DFT results

1. (010)-oriented ordered Sn0.5Ge0.5Te surface in Cm, 8.6 Å slab: HSE06 electron affinity 3.83 eV
2. lanthanum gallium aluminum oxide La2GaAlO6 in R-3, strontium substitutional on lanthanum, 1/6 substitution: PBE lattice constant a 5.510 Å, lattice constant c 13.32 Å, mean distance from the doped site to its 3 nearest neighbours 2.545 Å, change in volume per atom 0.106 %